{"formula": "hexagonal YbNiAl(10-10) surface", "sg": "P-62m", "case": "film thickness 5.7 Å", "xc": "HSEsol", "theoretical band gap [eV]": 0.00}
{"formula": "In5Sn2", "sg": "C2/m", "case": "(001) surface, 22.1 Å film", "xc": "HSE06", "theoretical band gap [eV]": 0.00}